{"formula": "bare Mo(110)", "case": "MoOCl4 adsorbed on a full inhibitor layer of butanal (bound by butanal → C4H7O* + ½ H2; 5.9 per nm²), 1.54 nm² cell", "xc": "r²SCAN+rVV10", "remark": "the adsorbed precursor is ionized, so this holds only at about one per cell", "shortest Cl–H distance between the molecule and an inhibitor (Cl in the molecule, H in the inhibitor) [Å]": 2.67, "height of the precursor Mo atom above the topmost heavy atom of the undisturbed layer [Å]": 1.4, "net Bader charge of the adsorbed molecule [e]": -0.86}
{"formula": "clean (110) surface of tungsten", "case": "WCl5 adsorbed on a full inhibitor layer of acetic acid (bound by AcOH → C2H3O2* + ½ H2; 7.4 per nm²), less one molecule per cell,, surface cell area 1.48 nm²", "xc": "r²SCAN+rVV10", "remark": "the adsorbed precursor is ionized, so this holds only at about one per cell", "shortest Cl–H distance between the molecule and an inhibitor (Cl in the molecule, H in the inhibitor) [Å]": 2.73, "height of the precursor W atom above the topmost heavy atom of the undisturbed layer [Å]": 3.5, "net Bader charge of the adsorbed molecule [e]": -0.70}